Simulation summary

[r2SCAN+rVV10] HgI2-type ZnCl2 (0 0 1) surface: semi-local DFT electron affinity (EA) = 3.70 eV, semi-local DFT ionization potential (IP) = 8.03 eV
[r2SCAN+rVV10] tetragonal Cu4ZrS4 (0 0 1) surface in #121: semi-local DFT electron affinity (EA) = 4.44 eV, semi-local DFT ionization potential (IP) = 6.30 eV